Relaxed structures from a DFT study of these cases:
- tris(tert-butoxy)(hydroxy)silane adsorbed on a full inhibitor layer of aniline (bound by aniline → C6H6N* + ½ H2; 2.6 per nm²) on bare Mo(110)
- the reaction [C6H6N]* + Si(OH)(OtBu)3 → OH* + [C6H6N]Si(OtBu)3* (Si(OH)(OtBu)3 = tris(tert-butoxy)(hydroxy)silane) at a full inhibitor layer of aniline (bound by aniline → C6H6N* + ½ H2; 2.6 per nm²) on bare Mo(110)
- the reaction Si(OH)(OtBu)3 → Si(OtBu)3* + OH* (Si(OH)(OtBu)3 = tris(tert-butoxy)(hydroxy)silane) at a full inhibitor layer of aniline (bound by aniline → C6H6N* + ½ H2; 2.6 per nm²) on bare Mo(110)
- the reaction Si(OH)(OtBu)3 → Si(OH)(OtBu)2* + OtBu* (Si(OH)(OtBu)3 = tris(tert-butoxy)(hydroxy)silane) at a full inhibitor layer of aniline (bound by aniline → C6H6N* + ½ H2; 2.6 per nm²) on bare Mo(110)
- tris(tert-butoxy)(hydroxy)silane adsorbed on a full inhibitor layer of aniline (bound by aniline → C6H6N* + ½ H2; 2.6 per nm²), less one molecule per cell, on bare Mo(110)
- the reaction [C6H6N]* + Si(OH)(OtBu)3 → OH* + [C6H6N]Si(OtBu)3* (Si(OH)(OtBu)3 = tris(tert-butoxy)(hydroxy)silane) at a full inhibitor layer of aniline (bound by aniline → C6H6N* + ½ H2; 2.6 per nm²), less one molecule per cell, on bare Mo(110)
- the reaction Si(OH)(OtBu)3 → Si(OtBu)3* + OH* (Si(OH)(OtBu)3 = tris(tert-butoxy)(hydroxy)silane) at a full inhibitor layer of aniline (bound by aniline → C6H6N* + ½ H2; 2.6 per nm²), less one molecule per cell, on bare Mo(110)
- the reaction Si(OH)(OtBu)3 → Si(OH)(OtBu)2* + OtBu* (Si(OH)(OtBu)3 = tris(tert-butoxy)(hydroxy)silane) at a full inhibitor layer of aniline (bound by aniline → C6H6N* + ½ H2; 2.6 per nm²), less one molecule per cell, on bare Mo(110)

They can include metastable forms and reference structures, such as a clean host or a free molecule. Learned potentials proposed many of the starting structures, and made any amorphous part.

A slab (C30H46Mo88N3O4Si), relaxed in r2SCAN+rVV10 with the first 44 atoms held:
172
Lattice="12.9631 0 0 -6.1003 11.8623 0 0 0 27.5" pbc="T T F"
Mo 6.482 0 6
Mo 9.15 0.539 6
Mo 11.819 1.078 6
Mo 1.525 1.618 6
Mo 4.194 2.157 6
Mo 6.863 2.696 6
Mo 9.532 3.235 6
Mo -0.762 3.774 6
Mo 1.906 4.314 6
Mo 4.575 4.853 6
Mo 7.244 5.392 6
Mo -3.05 5.931 6
Mo -0.381 6.47 6
Mo 2.288 7.01 6
Mo 4.957 7.549 6
Mo 7.625 8.088 6
Mo -2.669 8.627 6
Mo 0 9.166 6
Mo 2.669 9.706 6
Mo 5.338 10.245 6
Mo -4.957 10.784 6
Mo -2.288 11.323 6
Mo 0 0 8.223
Mo 2.669 0.539 8.223
Mo 5.338 1.078 8.223
Mo 8.007 1.618 8.223
Mo 10.676 2.157 8.223
Mo 0.381 2.696 8.223
Mo 3.05 3.235 8.223
Mo 5.719 3.774 8.223
Mo 8.388 4.314 8.223
Mo -1.906 4.853 8.223
Mo 0.763 5.392 8.223
Mo 3.431 5.931 8.223
Mo 6.1 6.47 8.223
Mo 8.769 7.01 8.223
Mo -1.525 7.549 8.223
Mo 1.144 8.088 8.223
Mo 3.813 8.627 8.223
Mo 6.482 9.166 8.223
Mo -3.813 9.706 8.223
Mo -1.144 10.245 8.223
Mo 1.525 10.784 8.223
Mo 4.194 11.323 8.223
Mo 6.466 0.037 10.435
Mo 11.826 1.046 10.446
Mo 1.532 1.567 10.402
Mo 6.881 2.702 10.412
Mo 9.546 3.225 10.428
Mo 4.584 4.878 10.426
Mo 7.225 5.396 10.442
Mo 9.889 5.947 10.419
Mo 2.283 6.987 10.438
Mo 4.944 7.554 10.417
Mo 0.003 9.176 10.43
Mo 9.176 0.543 10.503
Mo 4.171 2.16 10.462
Mo -0.772 3.799 10.453
Mo 1.909 4.297 10.474
Mo -0.37 6.465 10.471
Mo 7.628 8.097 10.51
Mo -2.655 8.631 10.484
Mo 2.643 9.726 10.455
Mo 5.327 10.247 10.468
Mo -4.924 10.764 10.481
Mo -2.293 11.306 10.5
Mo 0.494 2.634 12.541
Mo 8.451 4.318 12.542
Mo -1.585 7.565 12.549
Mo 5.333 1.132 12.638
Mo 3.012 3.235 12.554
Mo 5.632 3.799 12.584
Mo -1.838 4.853 12.607
Mo 3.415 5.944 12.626
Mo 8.82 6.961 12.615
Mo 3.832 8.612 12.579
Mo 6.551 9.179 12.62
Mo -1.089 10.233 12.563
Mo 1.535 10.805 12.579
Mo 6.828 11.833 12.634
Mo 2.755 0.435 12.683
Mo 7.991 1.684 12.691
Mo 10.75 2.153 12.69
Mo 6.091 6.54 12.718
Mo 1.099 8.105 12.667
Mo 0.758 5.495 12.839
Mo 4.113 11.347 12.762
Mo -3.905 9.61 13.042
N 7.526 5.678 14.129
C 7.139 4.33 14.41
N -0.683 4.633 14.386
N 2.588 10.516 14.394
H -0.772 11.307 14.415
C -0.651 3.213 14.548
O 6.335 7.966 14.507
C 2.464 9.085 14.506
O -3.34 11.029 14.532
C 8.194 3.368 14.639
C 0.704 1.178 14.716
C 0.653 2.619 14.711
C 5.467 2.598 14.719
C 5.78 4.002 14.73
C 3.637 6.877 14.738
C 12.511 0.366 14.818
C 11.207 0.996 14.76
C 6.516 1.594 14.782
C 11.117 2.44 14.834
C 2.362 6.17 14.802
C 1.152 6.985 14.826
H 5.462 8.34 14.77
C 1.223 8.428 14.823
C 3.693 8.352 14.759
H -1.213 9.593 14.808
C 7.892 1.995 14.901
H 1.624 0.716 15.02
H 9.125 3.783 14.985
H 7.813 6.18 14.978
H 4.507 2.349 15.135
H 10.397 0.441 15.225
H 1.44 3.197 15.19
H 5.14 4.7 15.249
H -0.93 5.132 15.236
C -1.122 10.616 15.212
H 2.346 11.026 15.245
H 6.282 0.668 15.281
H 4.449 6.401 15.283
Si 7.769 8.637 15.263
H 0.44 8.977 15.308
H 6.52 11.26 15.278
H 2.349 5.25 15.378
H 0.292 6.59 15.352
H 8.572 1.404 15.503
H 10.357 2.888 15.457
H 9.992 5.716 15.486
H 4.272 8.842 15.546
H 3.405 1.281 15.719
C -2.499 10.993 15.689
H -0.361 10.618 15.995
H -2.79 8.927 16.218
H -2.085 6.993 16.31
O 8.135 7.359 16.298
O 7.003 9.697 16.305
C 3.51 0.465 16.427
C -2.746 6.137 16.469
H 4.492 10.461 16.54
H 7.849 4.729 16.657
C -2.88 9.91 16.677
H 4.393 0.64 17.045
H 2.628 0.481 17.071
H -2.212 5.394 17.069
H -3.884 10.054 17.057
C 8.936 6.551 17.181
H 5.046 7.96 17.168
H 5.494 11.724 17.259
C 5.118 10.71 17.398
C 8.102 5.318 17.535
H -2.183 9.957 17.52
C 6.272 9.72 17.556
C 5.72 8.349 17.933
H 7.173 5.616 18.023
H 6.518 7.629 18.072
H 8.66 4.678 18.221
H -3.142 8.19 18.318
H 4.495 10.689 18.295
H -5.379 11.226 18.372
C -3.689 7.268 18.485
C 7.185 10.25 18.658
H 5.153 8.433 18.863
H 8.015 9.577 18.859
H -3.061 6.608 19.088
H 8.375 7.484 19.061
H 6.615 10.374 19.581

A slab (C30H46Mo88N3O4Si), relaxed in r2SCAN+rVV10 with the first 44 atoms held:
172
Lattice="12.9631 0 0 -6.1003 11.8623 0 0 0 27.5" pbc="T T F"
Mo 6.482 0 6
Mo 9.15 0.539 6
Mo 11.819 1.078 6
Mo 1.525 1.618 6
Mo 4.194 2.157 6
Mo 6.863 2.696 6
Mo 9.532 3.235 6
Mo -0.762 3.774 6
Mo 1.906 4.314 6
Mo 4.575 4.853 6
Mo 7.244 5.392 6
Mo -3.05 5.931 6
Mo -0.381 6.47 6
Mo 2.288 7.01 6
Mo 4.957 7.549 6
Mo 7.625 8.088 6
Mo -2.669 8.627 6
Mo 0 9.166 6
Mo 2.669 9.706 6
Mo 5.338 10.245 6
Mo -4.957 10.784 6
Mo -2.288 11.323 6
Mo 0 0 8.223
Mo 2.669 0.539 8.223
Mo 5.338 1.078 8.223
Mo 8.007 1.618 8.223
Mo 10.676 2.157 8.223
Mo 0.381 2.696 8.223
Mo 3.05 3.235 8.223
Mo 5.719 3.774 8.223
Mo 8.388 4.314 8.223
Mo -1.906 4.853 8.223
Mo 0.763 5.392 8.223
Mo 3.431 5.931 8.223
Mo 6.1 6.47 8.223
Mo 8.769 7.01 8.223
Mo -1.525 7.549 8.223
Mo 1.144 8.088 8.223
Mo 3.813 8.627 8.223
Mo 6.482 9.166 8.223
Mo -3.813 9.706 8.223
Mo -1.144 10.245 8.223
Mo 1.525 10.784 8.223
Mo 4.194 11.323 8.223
Mo 1.53 1.571 10.387
Mo 6.879 2.706 10.446
Mo 9.551 3.219 10.432
Mo 4.583 4.861 10.413
Mo 9.893 5.937 10.434
Mo 2.289 6.999 10.436
Mo 4.972 7.537 10.432
Mo 0.005 9.18 10.418
Mo 6.456 0.032 10.465
Mo 9.163 0.54 10.495
Mo 11.816 1.056 10.455
Mo 4.186 2.158 10.481
Mo -0.776 3.805 10.462
Mo 1.918 4.316 10.458
Mo 7.236 5.401 10.471
Mo -0.36 6.477 10.466
Mo 7.633 8.116 10.495
Mo -2.644 8.626 10.46
Mo 2.648 9.733 10.452
Mo 5.322 10.251 10.478
Mo -4.951 10.763 10.458
Mo -2.296 11.294 10.479
Mo 0.506 2.673 12.459
Mo 2.671 0.474 12.609
Mo 5.296 1.088 12.626
Mo 3.029 3.302 12.578
Mo 8.477 4.306 12.569
Mo -1.771 4.828 12.612
Mo 3.384 5.974 12.631
Mo 6.094 6.479 12.605
Mo -1.557 7.613 12.556
Mo 1.097 8.166 12.65
Mo 3.844 8.609 12.573
Mo 6.516 9.156 12.642
Mo -1.204 10.281 12.626
Mo 1.515 10.825 12.6
Mo 7.966 1.695 12.717
Mo 10.717 2.092 12.712
Mo 5.606 3.835 12.667
Mo 8.876 6.976 12.658
Mo 6.864 11.807 12.678
Mo 0.787 5.539 12.811
Mo -3.898 9.553 12.841
Mo 4.122 11.352 12.755
O -1.881 11.78 14.174
N 8.739 5.599 14.339
N -0.484 4.617 14.368
N 2.678 10.602 14.383
C -0.351 3.204 14.519
O 6.597 7.706 14.513
C 0.997 1.156 14.591
C 6.161 2.346 14.604
C 0.96 2.618 14.607
C 7.841 4.564 14.647
C 2.531 9.181 14.557
C 6.412 4.798 14.673
C 3.636 6.952 14.746
C -0.161 0.358 14.827
C 11.5 0.98 14.774
C 11.415 2.427 14.802
C 8.383 3.255 14.819
C 5.571 3.651 14.846
H 9.625 5.449 14.813
C 2.338 6.291 14.799
C 1.147 7.129 14.831
C 3.737 8.415 14.752
C 1.255 8.563 14.826
H 1.935 0.709 14.9
H 5.512 1.526 14.863
C 7.568 2.091 14.882
H 1.783 3.178 15.054
H 6.103 5.719 15.143
H 5.818 7.887 15.061
H 9.391 3.206 15.166
H -0.71 5.093 15.241
Si 7.984 8.632 15.156
H 0.436 9.154 15.204
H 2.483 11.145 15.224
H 0.252 11.346 15.218
H 10.695 0.436 15.265
H 4.414 6.412 15.278
H 0.27 6.736 15.32
H -2.129 6.769 15.319
H 4.521 8.931 15.3
H 6.81 11.251 15.293
H 3.539 1.942 15.426
H 4.63 3.747 15.373
H 2.299 5.367 15.366
H 7.857 1.271 15.535
H 10.778 2.87 15.563
H -2.446 9.717 15.653
C -1.826 11.765 15.663
H -3.785 10.868 15.856
O 6.916 9.591 16.066
C -2.745 10.66 16.114
C -0.391 11.425 16.1
C 3.779 1.249 16.235
C -1.971 7.049 16.366
O 8.69 7.868 16.448
H -1.462 8.014 16.357
H 8.87 5.157 16.65
H -0.361 10.469 16.625
H 6.128 0.319 16.764
H 2.872 1.112 16.826
H -1.303 6.331 16.849
H 4.452 10.232 16.775
H 4.529 1.726 16.865
C -3.274 7.132 17.154
H -2.687 10.568 17.199
H 5.505 11.604 17.161
H 5.224 7.893 17.347
C 6.454 9.674 17.433
C 5.231 10.591 17.449
C 9.14 5.75 17.516
H 6.881 7.6 17.908
C 6.047 8.295 17.947
H -5.212 11.316 17.921
H 9.881 5.2 18.099
H 8.245 5.86 18.13
H -2.575 8.839 18.316
H -4.524 9.727 18.282
C 7.53 10.315 18.298
C -2.965 7.836 18.479
H 4.817 10.621 18.46
H -2.205 7.265 19.016
H 5.692 8.369 18.978
H -3.853 7.892 19.108
H 7.185 10.405 19.33

A slab (C18H18Mo88N3), relaxed in r2SCAN+rVV10 with the first 44 atoms held:
127
Lattice="12.9631 0 0 -6.1003 11.8623 0 0 0 22.5" pbc="T T F"
Mo 6.482 0 6
Mo 9.15 0.539 6
Mo 11.819 1.078 6
Mo 1.525 1.618 6
Mo 4.194 2.157 6
Mo 6.863 2.696 6
Mo 9.532 3.235 6
Mo -0.762 3.774 6
Mo 1.906 4.314 6
Mo 4.575 4.853 6
Mo 7.244 5.392 6
Mo -3.05 5.931 6
Mo -0.381 6.47 6
Mo 2.288 7.01 6
Mo 4.957 7.549 6
Mo 7.625 8.088 6
Mo -2.669 8.627 6
Mo 0 9.166 6
Mo 2.669 9.706 6
Mo 5.338 10.245 6
Mo -4.957 10.784 6
Mo -2.288 11.323 6
Mo 0 0 8.223
Mo 2.669 0.539 8.223
Mo 5.338 1.078 8.223
Mo 8.007 1.618 8.223
Mo 10.676 2.157 8.223
Mo 0.381 2.696 8.223
Mo 3.05 3.235 8.223
Mo 5.719 3.774 8.223
Mo 8.388 4.314 8.223
Mo -1.906 4.853 8.223
Mo 0.763 5.392 8.223
Mo 3.431 5.931 8.223
Mo 6.1 6.47 8.223
Mo 8.769 7.01 8.223
Mo -1.525 7.549 8.223
Mo 1.144 8.088 8.223
Mo 3.813 8.627 8.223
Mo 6.482 9.166 8.223
Mo -3.813 9.706 8.223
Mo -1.144 10.245 8.223
Mo 1.525 10.784 8.223
Mo 4.194 11.323 8.223
Mo 1.54 1.567 10.403
Mo 9.562 3.222 10.442
Mo 4.569 4.856 10.411
Mo 9.884 5.943 10.447
Mo 4.966 7.535 10.422
Mo -0.002 9.197 10.439
Mo -4.954 10.761 10.444
Mo -2.267 11.313 10.45
Mo 6.48 0.041 10.457
Mo 9.171 0.537 10.506
Mo 11.812 1.053 10.456
Mo 4.198 2.173 10.47
Mo 6.9 2.704 10.454
Mo -0.783 3.803 10.462
Mo 1.909 4.312 10.463
Mo 7.243 5.395 10.49
Mo -0.368 6.481 10.473
Mo 2.284 7.007 10.452
Mo 7.622 8.096 10.461
Mo -2.68 8.616 10.461
Mo 2.656 9.73 10.477
Mo 5.329 10.238 10.488
Mo 0.477 2.677 12.456
Mo 6.135 6.482 12.549
Mo 2.667 0.54 12.574
Mo 5.272 1.086 12.607
Mo 3.006 3.302 12.598
Mo 5.595 3.823 12.646
Mo 8.499 4.311 12.618
Mo -1.78 4.84 12.647
Mo 3.359 5.979 12.613
Mo -1.594 7.573 12.554
Mo 3.908 8.554 12.647
Mo 6.525 9.148 12.616
Mo -3.842 9.671 12.577
Mo -1.15 10.286 12.569
Mo 1.506 10.826 12.626
Mo 7.987 1.71 12.708
Mo 10.734 2.078 12.736
Mo 8.807 7 12.747
Mo 1.087 8.176 12.66
Mo 6.853 11.801 12.701
Mo 0.774 5.531 12.826
Mo 4.142 11.332 12.767
N -0.478 4.555 14.395
N 8.714 5.576 14.439
N 2.68 10.652 14.399
C -0.316 3.135 14.542
C 1.117 1.099 14.556
C 5.943 2.401 14.635
C 1.023 2.572 14.579
C 6.376 4.834 14.621
C 2.53 9.237 14.589
C 7.795 4.542 14.688
C 3.612 7.014 14.708
H 2.104 0.692 14.843
C 11.638 0.865 14.85
C 11.478 2.312 14.833
C 8.258 3.187 14.84
C 5.448 3.75 14.838
C 2.299 6.353 14.782
C 3.731 8.468 14.809
C 1.24 8.636 14.846
C -0.01 0.274 14.892
H 5.226 1.602 14.89
C 7.35 2.075 14.863
C 1.115 7.202 14.855
H 1.839 3.142 15.032
H 9.58 5.452 14.955
H 6.121 5.844 14.956
H 4.408 6.466 15.198
H 0.434 9.249 15.231
H 2.448 11.212 15.217
H 10.844 0.291 15.322
H 9.239 3.053 15.255
H 4.483 3.927 15.299
H -0.677 5.028 15.278
H 0.229 6.81 15.342
H 2.272 5.441 15.372
H 4.534 8.916 15.385
H 7.006 11.179 15.373
H 7.582 1.231 15.509
H 10.775 2.738 15.545

A slab (C30H46Mo88N3O4Si), relaxed in r2SCAN+rVV10 with the first 44 atoms held:
172
Lattice="12.9631 0 0 -6.1003 11.8623 0 0 0 27.5" pbc="T T F"
Mo 6.482 0 6
Mo 9.15 0.539 6
Mo 11.819 1.078 6
Mo 1.525 1.618 6
Mo 4.194 2.157 6
Mo 6.863 2.696 6
Mo 9.532 3.235 6
Mo -0.762 3.774 6
Mo 1.906 4.314 6
Mo 4.575 4.853 6
Mo 7.244 5.392 6
Mo -3.05 5.931 6
Mo -0.381 6.47 6
Mo 2.288 7.01 6
Mo 4.957 7.549 6
Mo 7.625 8.088 6
Mo -2.669 8.627 6
Mo 0 9.166 6
Mo 2.669 9.706 6
Mo 5.338 10.245 6
Mo -4.957 10.784 6
Mo -2.288 11.323 6
Mo 0 0 8.223
Mo 2.669 0.539 8.223
Mo 5.338 1.078 8.223
Mo 8.007 1.618 8.223
Mo 10.676 2.157 8.223
Mo 0.381 2.696 8.223
Mo 3.05 3.235 8.223
Mo 5.719 3.774 8.223
Mo 8.388 4.314 8.223
Mo -1.906 4.853 8.223
Mo 0.763 5.392 8.223
Mo 3.431 5.931 8.223
Mo 6.1 6.47 8.223
Mo 8.769 7.01 8.223
Mo -1.525 7.549 8.223
Mo 1.144 8.088 8.223
Mo 3.813 8.627 8.223
Mo 6.482 9.166 8.223
Mo -3.813 9.706 8.223
Mo -1.144 10.245 8.223
Mo 1.525 10.784 8.223
Mo 4.194 11.323 8.223
Mo 6.477 0.015 10.43
Mo 11.811 1.057 10.446
Mo 1.537 1.575 10.397
Mo 6.884 2.699 10.448
Mo 4.582 4.858 10.428
Mo 9.885 5.916 10.435
Mo 4.974 7.522 10.431
Mo -0.003 9.189 10.432
Mo 9.179 0.53 10.484
Mo 4.201 2.176 10.47
Mo 9.544 3.24 10.453
Mo -0.782 3.805 10.464
Mo 1.903 4.311 10.464
Mo 7.233 5.383 10.482
Mo -0.378 6.475 10.484
Mo 2.281 6.999 10.454
Mo 7.612 8.089 10.468
Mo -2.672 8.623 10.466
Mo 2.654 9.718 10.468
Mo 5.318 10.24 10.465
Mo -4.954 10.758 10.453
Mo -2.263 11.33 10.463
Mo 0.477 2.678 12.493
Mo 2.645 0.52 12.577
Mo 7.992 1.673 12.597
Mo 3.003 3.292 12.561
Mo 3.359 5.964 12.614
Mo 6.115 6.429 12.632
Mo 8.784 7.008 12.612
Mo -1.575 7.578 12.552
Mo 3.913 8.566 12.62
Mo 6.497 9.128 12.614
Mo -3.787 9.736 12.621
Mo -1.152 10.289 12.564
Mo 1.531 10.796 12.602
Mo 5.358 1.102 12.684
Mo 10.765 2.127 12.721
Mo 5.648 3.811 12.652
Mo 8.441 4.327 12.72
Mo -1.878 4.857 12.66
Mo 1.083 8.152 12.661
Mo 4.137 11.342 12.741
Mo 6.841 11.832 12.654
Mo 0.749 5.515 12.843
O 8.044 8.652 14.101
N -0.596 4.609 14.398
N 2.683 10.648 14.403
C 0.941 1.153 14.588
C 0.843 2.619 14.63
C -0.498 3.188 14.555
C 2.545 9.233 14.595
C 6.759 1.661 14.702
C 5.522 2.427 14.706
C 3.644 7.009 14.704
C 8.033 2.371 14.758
C 2.344 6.338 14.795
C 3.747 8.462 14.779
C 1.263 8.616 14.846
C 12.759 0.326 14.857
H 1.919 0.742 14.89
C 11.445 0.947 14.871
C 11.304 2.383 14.879
C 8.06 3.831 14.907
C 5.563 3.868 14.866
C 6.818 4.542 14.884
H 7.691 6.337 14.856
C 1.15 7.177 14.86
H 8.046 8.872 15.041
H 4.627 1.936 15.087
H 1.625 3.191 15.131
H 6.73 0.684 15.174
N 6.812 5.946 15.219
H 4.478 6.484 15.154
H 0.445 9.223 15.217
H 2.417 11.203 15.217
H 10.647 0.365 15.327
H 8.818 1.833 15.28
H 4.698 4.384 15.26
H -0.82 5.093 15.266
H 4.592 8.909 15.283
H 10.475 2.86 15.389
H 2.328 5.426 15.387
H 0.273 6.78 15.358
H 6.796 11.235 15.352
H 8.85 4.27 15.505
H -2.731 5.688 16.023
H -3.502 7.917 16.013
H 5.073 10.256 16.704
Si 6.708 6.342 16.936
O 6.21 7.892 16.972
H 6.551 2.858 17.093
C -2.542 5.713 17.1
C -3.42 8.035 17.098
H -1.514 6.049 17.261
H 3.589 8.282 17.299
H -2.445 8.488 17.29
H 4.098 3.252 17.373
H 10.319 4.706 17.509
H -4.194 8.715 17.458
H 6.658 10.427 17.481
O 5.628 5.364 17.629
C 5.626 10.101 17.631
O 8.132 6.115 17.686
C 9.455 6.676 17.78
C 6.726 3.225 18.103
H 7.714 3.686 18.143
C 5.586 8.64 18.053
C 4.146 8.169 18.229
C 4.267 3.596 18.395
H 5.18 10.73 18.403
C 5.65 4.221 18.515
H 4.118 7.119 18.521
H 3.497 4.327 18.648
H 6.712 2.372 18.785
H 3.658 8.764 19.004
H 4.174 2.741 19.067
H 7.387 8.846 19.235
C -3.194 6.777 19.267
C 6.372 8.46 19.345
H -2.178 7.144 19.419
H 6.426 7.411 19.633
H 9.682 5.793 19.732
H 9.076 7.456 19.764
C 5.899 4.717 19.934
H 6.884 5.181 20.003
H 5.14 5.446 20.224
H 5.886 9.011 20.152
H 5.861 3.883 20.637

A slab (C30H46Mo88N3O4Si), relaxed in r2SCAN+rVV10 with the first 44 atoms held:
172
Lattice="12.9631 0 0 -6.1003 11.8623 0 0 0 27.5" pbc="T T F"
Mo 6.482 0 6
Mo 9.15 0.539 6
Mo 11.819 1.078 6
Mo 1.525 1.618 6
Mo 4.194 2.157 6
Mo 6.863 2.696 6
Mo 9.532 3.235 6
Mo -0.762 3.774 6
Mo 1.906 4.314 6
Mo 4.575 4.853 6
Mo 7.244 5.392 6
Mo -3.05 5.931 6
Mo -0.381 6.47 6
Mo 2.288 7.01 6
Mo 4.957 7.549 6
Mo 7.625 8.088 6
Mo -2.669 8.627 6
Mo 0 9.166 6
Mo 2.669 9.706 6
Mo 5.338 10.245 6
Mo -4.957 10.784 6
Mo -2.288 11.323 6
Mo 0 0 8.223
Mo 2.669 0.539 8.223
Mo 5.338 1.078 8.223
Mo 8.007 1.618 8.223
Mo 10.676 2.157 8.223
Mo 0.381 2.696 8.223
Mo 3.05 3.235 8.223
Mo 5.719 3.774 8.223
Mo 8.388 4.314 8.223
Mo -1.906 4.853 8.223
Mo 0.763 5.392 8.223
Mo 3.431 5.931 8.223
Mo 6.1 6.47 8.223
Mo 8.769 7.01 8.223
Mo -1.525 7.549 8.223
Mo 1.144 8.088 8.223
Mo 3.813 8.627 8.223
Mo 6.482 9.166 8.223
Mo -3.813 9.706 8.223
Mo -1.144 10.245 8.223
Mo 1.525 10.784 8.223
Mo 4.194 11.323 8.223
Mo 6.476 0.016 10.43
Mo 11.812 1.055 10.449
Mo 1.536 1.573 10.4
Mo 4.581 4.856 10.429
Mo 9.886 5.912 10.423
Mo 4.974 7.521 10.434
Mo -0.001 9.192 10.43
Mo 9.18 0.529 10.483
Mo 4.201 2.178 10.475
Mo 6.881 2.701 10.455
Mo 9.545 3.236 10.451
Mo -0.782 3.803 10.463
Mo 1.899 4.31 10.464
Mo 7.233 5.381 10.484
Mo -0.381 6.475 10.483
Mo 2.28 6.998 10.455
Mo 7.612 8.091 10.47
Mo -2.673 8.624 10.463
Mo 2.656 9.717 10.467
Mo 5.32 10.24 10.469
Mo -4.953 10.759 10.459
Mo -2.261 11.333 10.463
Mo 0.474 2.678 12.496
Mo -1.575 7.573 12.542
Mo 2.644 0.525 12.579
Mo 7.986 1.672 12.596
Mo 3.001 3.294 12.564
Mo 3.349 5.962 12.612
Mo 6.11 6.424 12.624
Mo 8.786 7.003 12.608
Mo 3.914 8.563 12.623
Mo 6.497 9.132 12.629
Mo -3.778 9.741 12.62
Mo -1.149 10.295 12.561
Mo 1.53 10.799 12.6
Mo 5.36 1.109 12.694
Mo 10.764 2.124 12.723
Mo 5.641 3.814 12.668
Mo 8.442 4.325 12.717
Mo -1.885 4.859 12.656
Mo 1.077 8.156 12.658
Mo 4.139 11.339 12.741
Mo 6.838 11.827 12.669
Mo 0.744 5.517 12.848
O 8.09 8.587 14.059
N -0.615 4.607 14.403
N 2.675 10.649 14.401
C 0.941 1.155 14.597
C 0.837 2.622 14.632
C -0.507 3.186 14.554
C 2.528 9.234 14.585
C 6.768 1.681 14.703
C 5.524 2.436 14.733
C 8.042 2.401 14.739
H 7.683 6.31 14.74
C 3.624 7.007 14.688
C 2.32 6.337 14.783
C 3.728 8.459 14.773
C 1.245 8.62 14.843
C 12.765 0.324 14.878
H 1.922 0.749 14.896
C 11.448 0.937 14.882
C 11.3 2.374 14.881
C 5.561 3.876 14.911
C 8.06 3.864 14.897
C 6.805 4.558 14.92
C 1.129 7.182 14.854
H 8.142 8.545 15.032
H 4.637 1.935 15.116
H 1.615 3.198 15.136
H 6.755 0.708 15.186
H 4.674 4.398 15.246
N 6.829 5.967 15.211
H 4.453 6.488 15.15
H 0.429 9.231 15.212
H 2.412 11.203 15.217
H 10.651 0.354 15.338
H 8.828 1.867 15.264
H -0.856 5.085 15.271
H 4.559 8.903 15.302
H 10.474 2.849 15.398
H 2.303 5.431 15.385
H 0.252 6.784 15.351
H 6.808 11.236 15.38
H 8.856 4.305 15.491
H -2.693 8.881 15.539
H -2.769 6.392 15.646
C -2.775 8.957 16.628
C -2.708 6.462 16.739
H 5.266 9.997 16.733
Si 6.952 6.602 16.846
O 8.157 7.72 16.762
H -3.355 9.85 16.875
H -1.654 6.513 17.026
H -1.766 9.082 17.026
H 7.041 2.898 17.111
H 9.821 5.565 17.186
O 5.569 7.366 17.188
C -3.42 7.716 17.228
H 3.244 8.557 17.259
H 4.994 4.244 17.523
H 6.787 9.727 17.6
C 5.701 9.731 17.697
O 7.383 5.471 17.916
C 7.394 3.082 18.124
H 8.485 3.131 18.107
C 3.677 8.339 18.235
C 5.198 8.369 18.166
H 5.417 10.503 18.416
H 3.335 7.35 18.547
C 5.298 4.366 18.564
C 6.817 4.378 18.675
C -3.417 7.796 18.747
H 7.094 2.243 18.755
H 4.86 5.286 18.948
H 3.318 9.076 18.956
H 4.896 3.525 19.134
H -2.389 7.811 19.114
H -3.91 8.713 19.08
H 9.036 6.936 19.181
C 5.793 8.039 19.529
H 6.88 7.973 19.48
H 5.401 7.095 19.905
C 7.266 4.584 20.116
H 8.357 4.583 20.17
H 5.531 8.822 20.244
H 6.9 5.533 20.508
H 6.89 3.778 20.749
